Simulation summary

GGA-PBEsol predicts that tetragonal CuAuAl₂S₄ (space group I4̄) (remark: doubtful: the cell and its end members may not have kept one structure) has an energy of mixing from CuAlS2 and AuAlS2 in the I-42d structure of 1.599 meV/atom.